DFT results

PBE0-D3(BJ)//ωB97X-D3(BJ) gives the gas-phase ion-pair dissociation e⁻ + SiHCl2I → SiHCl2⁺ + I⁻ + e⁻ (remark: not checked against measurements) a thermodynamic threshold (T = 0 K) of 8.03 eV. harmonic transition-state theory on optB88-vdW//rev-vdW-DF2 predicts that the reaction AlCl2F* → AlClF* + Cl* on Al-terminated Al3Ti(110) (remark: the same calculation in rev-vdW-DF2 missed its lab check on barriers) has a 200 °C forward rate constant, log10(k/s⁻¹) of 9.5, a 300 °C forward rate constant, log10(k/s⁻¹) of 10.1, a 400 °C forward rate constant, log10(k/s⁻¹) of 10.5, a log₁₀(k_−1/s⁻¹), reverse step, per site with θ = 1 for each reacting adsorbate, T = 300 °C of 12.2 and a log10 of the reactive sticking probability at 300 °C of 0.0. transition-state theory on RPBE-D3(0) on r2SCAN+rVV10 geometries predicts that one Cl2 molecule on free-standing monolayer h-BN with a ten-atom hole (two fused rings) whose 8 rim atoms each carry one H (the relaxed defect's two sides differ, and one is called the upper) (remark: not checked against measurements; the molecule can also react with the sheet; rough, by a factor of ten or more; no tunnelling) has a common logarithm of the passage rate in s⁻¹ through one opening from gas at 1 bar and 25 °C of 5.7 and a common logarithm of the passage rate in s⁻¹ through one opening from gas at 1 bar and 400 °C of 5.6. PBEsol at r2SCAN's lattice gives N on O's site next to a vacancy of O in Si2N2O (space group Cmc21) (charge -1, Cs symmetry, local vibrational mode: the highest of 2, an asymmetric Si-N-Si stretch) (remark: its lab check passed, but had no case like this; the structure may be metastable in r2SCAN) a harmonic vibrational wavenumber of 1258 cm⁻¹. PBEsol predicts that t-phase HfO2 (space group P42/nmc) with 6.25 cation% Si (clamped to the polar phase's (111) plane at -2% biaxial strain, in its own lowest orientation, one quasi-random Hf30Si2O64 cell) (remark: the same calculation in r2SCAN+rVV10 missed its lab check; the tetragonal cell is distorted, and is tetragonal only on average) has an energy above the polar Pca2_1 film of -53.9 meV per formula unit. B2GP-PLYP-D3(BJ)//ωB97X-D3(BJ) predicts that the gas-phase dissociation RhI(CO)3 → RhI(CO)2 + CO (remark: not checked against measurements) has a BDE at 0 K of 1.53 eV. HSE06 on r2SCAN geometries gives an O atom (bonded to 1 In, 1 Ga and 1 Zn; 2.50 Å from the defect) at an O vacancy (charge 0; the missing O was bonded to 1 In and 2 Ga; nearest metals In at 1.6 Å, Ga at 1.6 Å, Ga at 2.5 Å, Ga at 3.3 Å and Ga at 3.6 Å) in InGaZnO4 (amorphous, low density, 4.75 g/cm³) (remark: such values missed their lab check; a learned potential made the glass; includes a lasting rearrangement of the glass) a ¹⁷O NMR quadrupolar coupling parameter C_Q of 5.84 MHz. ωB97M-V//r2SCAN+rVV10 gives the reaction [C4H10O3Si]H* + MoO2Cl2 → [C4H10O3Si]MoO2Cl* + HCl at a full inhibitor layer of butyltrihydroxysilane (bound by Si(nBu)(OH)3 + OH* → SiC4H11O3* + H2O; 3.6 per nm²) on amorphous Al2O3 with 7.2 OH per nm² (1.11 nm² cell) (remark: not checked against measurements; an unconfirmed saddle; one patch of a glass that a learned potential made; the slab has a lower form) a TS energy relative to separated reactants of -0.01 eV and an activation barrier from the adsorbed state of 0.93 eV. transition-state theory with Eckart tunneling on ωB97M-V//ωB97X-D3(BJ) predicts that the gas-phase reaction SiCl(CH3)3 + SiH(NH2)3 → SiH(CH3)3 + SiCl(NH2)3 (second reactant: a molecular model of a hydride on nitride; surface modeled: silicon nitride) (remark: not checked against measurements) has a log10 per-collision reaction probability (HPL, 100 °C) of -26.1, a log10 per-collision reaction probability (HPL, 200 °C) of -21.8, a log10 per-collision reaction probability (HPL, 300 °C) of -19.1 and a log10 per-collision reaction probability (HPL, 400 °C) of -17.1. PBEsol (partly with r2SCAN force constants) + T-matrix and Boltzmann transport predicts that interstitial Ag in Si (charge +1, no free-carrier scattering, 1e20 defects/cm³) (remark: the same calculation in r2SCAN missed its lab check on dopants that give free carriers) has an average rate of phonon scattering by defects at 1 THz of 1.0 ns⁻¹, an average rate of phonon scattering by defects at 1.5 THz of 19 ns⁻¹, an average rate of phonon scattering by defects at 2 THz of 640 ns⁻¹, an average rate of phonon scattering by defects at 3 THz of 49 ns⁻¹, an average rate of phonon scattering by defects at 4 THz of 74 ns⁻¹ and an average rate of phonon scattering by defects at 6 THz of 140 ns⁻¹. HSE06 (partly with r2SCAN force constants) + T-matrix predicts that Cu on C's site in 4H-SiC (space group P63mc) (4H polytype, quasi-cubic (k) C site, charge +3, Cu relaxed off the site) (remark: not checked against measurements; the defect's scattering is probably a little low; a weak resonance can come from the cell's size; from a small supercell, whose images affect the defect strongly) has a phonon-scattering resonance frequency f_res of 2.8 THz. ωB97M-V without VV10//ωB97X-D3(BJ) gives gaseous MoS3 (name: molybdenum trisulfide) a magnitude of the dipole moment of 3.12 D. r2SCAN+rVV10 gives trisilylamine adsorbed on bare Ir(111) (coverage 0.98 per nm², reacted: split into Si3NH3 (on Ir) and 6 × H (on Ir), 6 Si-H bonds opened) (remark: this method missed its lab check) a reactive adsorption energy E_ads vs. gas-phase adsorbate (more negative = stronger binding) of -7.81 eV. PBEsol ΔSCF on r2SCAN geometries gives Ti at the Zn position in ZnO (charge +2, atom: O with 1 Ti at 1.84 Å and 3 Zn at 2.10 Å, 1.8 Å from the defect) (remark: such values missed their lab check) an O 1s BE shift vs. pristine crystal of 1.48 eV. ωB97M-V//ωB97X-D3(BJ) gives the gas-phase ion-pair formation e⁻ + RuMeCl3 → RuMeCl2⁺ + Cl⁻ + e⁻ (remark: not checked against measurements; a ground state's spin is unsure) a thermodynamic threshold (T = 0 K) of 8.13 eV. PBEsol ΔSCF on r2SCAN+rVV10 geometries predicts that a C atom (bonded to H, O and C, and to Mo of the surface) of intact adsorbed benzaldehyde on bare (110)-oriented molybdenum surface (coverage 0.89 per nm²) (remark: not checked against measurements) has a core-level C 1s binding-energy shift (relative to C bonded to H, O and C in gaseous benzaldehyde, after adding the adsorbate-free surface's work function) of -2.43 eV. HSE06 gives Fe on Ga's site in zinc-blende GaP (space group F-43m) (with the pure elements as reservoirs) (remark: a hybrid suits this metal reservoir poorly; not checked against measurements) a formation energy with the Fermi level at midgap of 0.86 eV, a ground-state defect charge for EF − EV = Eg/2 of -1 e, a formation energy (charge 0, Fermi level at VBM) of 1.31 eV, a formation energy (charge -1, Fermi level at VBM) of 1.99 eV and a formation energy (charge -2, Fermi level at VBM) of 4.24 eV. PBE0-D3(BJ) predicts that the gas-phase reaction GeMe3(NMe2) → GeHMe3 + MeN=CH2 (remark: not checked against measurements) has a reaction enthalpy at 298 K of 112.1 kJ mol⁻¹ and a ΔS of reaction at T = 298 K and p = 1 bar of 162 J/(mol K). HSE06 on r2SCAN geometries predicts that an H on metal at interstitial H (charge -1) in amorphous GaZnO_x (Ga/Zn = 1/1) (remark: such values missed their lab check, which had only other elements; a learned potential made the glass; some sites include a lasting rearrangement of the glass; most sites probably have a lower form) has a ²H nuclear quadrupole coupling constant C_Q (mean absolute value, 8 sites) of 0.059 MHz, a lower end of the range of ²H C_Q magnitudes at 8 sites of 0.036 MHz, a largest ²H NMR quadrupolar coupling magnitude C_Q in a set of 8 sites of 0.080 MHz and a 1σ dispersion in the magnitude of C_Q (e²qQ/h) for ²H over 8 sites of 0.015 MHz. r2SCAN with HSE06 band edges predicts that N at the O position in triclinic ordered Hf0.5Zr0.5O2 (space group P-1) (an ordered alloy, on the 2i site with 1 Hf + 2 Zr + 1 O neighbours at a mean 2.20 Å) (remark: such peaks were too low in GaN; this method missed its lab check on levels) has a PL peak position for radiative electron capture by the 0 charge state of 2.16 eV. PBE0-D3(BJ)//ωB97X-D3(BJ) gives I atom loss from gaseous CFBrI2 to form CFBrI (remark: not checked against measurements) a BDE at 0 K of 1.76 eV. ωB97M-V//ωB97X-D3(BJ) predicts that gaseous CNMe (name: methyl isocyanide) has a weight of C-centered 2s orbitals in the vertical-ionization hole orbital of 49 %, a weight of C-centered 2p orbitals in the vertical-ionization hole orbital of 46 % and an rms radius of the orbital vacated by ionization without geometry relaxation of 1.0 Å. transition-state theory on r2SCAN+rVV10 gives (2,4-dimethylpentadienyl)(ethylcyclopentadienyl)ruthenium adsorbed on a full inhibitor layer of acetic acid (bound by AcOH + OH* → C2H3O2* + H2O; 3.4 per nm²) on amorphous SiO2 with 4.1 OH/nm² (1.45 nm² cell) (remark: not checked against measurements; crowded by its periodic images; one patch of a glass that a learned potential made; the slab has a lower form; with estimated vibrations) an Arrhenius activation energy of molecular desorption at 250 °C of 0.63 eV, a log10 of the pre-exponential factor for molecular desorption in s⁻¹ at 250 °C of 18.9, a 150 °C rate constant for desorption as the intact molecule, as log10(k/s⁻¹) of 11.4 and a 250 °C rate constant for desorption as the intact molecule, as log10(k/s⁻¹) of 12.8. ωB97M-V/SMD//B3LYP-D4 predicts that the aqueous cleavage of the Si-O bond of Si(OH)2-O in the ring Si(OH)2O(SiH2O)4 (a cluster model of SiO2) by water (3 further explicit waters, in pure water, associative path) (remark: this method missed its lab check) has a maximum Gibbs energy rise from the reactants or any minimum to a later transition state at 25 °C of 80.3 kJ mol⁻¹ and a log₁₀(k_TST/s⁻¹) per bond (pure H₂O, 25 °C) of -1.3. B2GP-PLYP-D3(BJ)//ωB97X-D3(BJ) gives gas-phase C2H5I fragmentation yielding CH2I and CH3 (parent molecule: iodoethane) (remark: not checked against measurements) a BDE at 0 K of 3.73 eV. scalar-relativistic PBE0 predicts that a single gas-phase pair of neutral Be and Lu atoms (lowest electronic state found, relative to the separate atoms) (remark: not checked against measurements) has a pair interaction energy at an interatomic distance of 1.6 Å of 4.523 eV, a pair interaction energy at an interatomic distance of 1.8 Å of 2.095 eV, a pair interaction energy at an interatomic distance of 2 Å of 0.583 eV, a pair interaction energy at an interatomic distance of 2.2 Å of -0.124 eV and a pair interaction energy at an interatomic distance of 2.4 Å of -0.510 eV. LAK + defect scattering theory predicts that Al on Si's site in ZrSi2 (space group Cmcm) (the 4c Si site whose nearest neighbor is Si at 2.39 Å) (remark: not checked against measurements) has a Tr(Δρ0)/(3c) (c → 0) of 3.67 μΩ cm per at.%. transition-state theory on r2SCAN+rVV10 (no better than guessing on published processes) predicts that the initial uptake of bis(tert-butylimido)bis(dimethylamido)molybdenum after the inhibitor ethanol (100 Pa; a layer with a one-molecule gap in each cell wherever it stays) on bare Mo(110) versus amorphous SiO2 with 4.1 OH per nm² (precursor at 10 Pa) (remark: this method missed its lab check on sticking probabilities; first steps on ideal surfaces, not a film's selectivity; one patch of a glass that a learned potential made; the limits are for a further step that takes 1 s or no time; the slab has a lower form; this approach missed its lab check on selectivity; uptake on Mo(110) is rough; uptake on SiO2 may be too high) has a lower bound on log10(r_uptake on Mo(110) / r_uptake on SiO2) at 350 °C of -23.7 and a maximum log10 ratio of uptake rates, Mo(110) over SiO2, at 350 °C (upper bound) of -22.7. r2SCAN on HSE06 geometries gives the C self-interstitial in cubic C (space group Fd-3m) (charge -1, spin 1/2, about C2v symmetry, nucleus: C with 3 C at 1.30 to 1.41 Å, part of the defect and with the most spin) a Voronoi spin population of the atom of 0.664 electrons. r2SCAN-D4//ωB97X-D3(BJ) predicts that gaseous ZnMe(OSiMe3) (name: methyl(trimethylsiloxo)zinc) (remark: not checked against measurements; the ion is at best metastable) has an AEA of 0.02 eV and a VDE of the anion of 1.23 eV. HSE06 on r2SCAN+rVV10 geometries predicts that Ce-doped antipolar orthorhombic Pbca ZrO2 with 9.38% of the cation sites occupied by Ce (stress-free, one quasi-random Zr29Ce3O64 cell) (remark: not checked against measurements) has an energy difference from the polar Pca2_1 phase, E − E(Pca2_1) of -1.4 meV per formula unit. HSE06 ΔSCF on r2SCAN geometries gives a defect pair of Mg at the In position and Si at the In position in c-In2O3 (charge 0, on the In site with 6 O at 2.13 to 2.23 Å, atom: Mg with 5 O at 2.05 to 2.17 Å, part of the defect) (remark: such values missed their lab check, which had only other elements; the frozen core may make Mg's shifts 10 to 20% too large) a Mg 2p core-level shift with respect to Mg_In in the -1 charge state of 0.68 eV.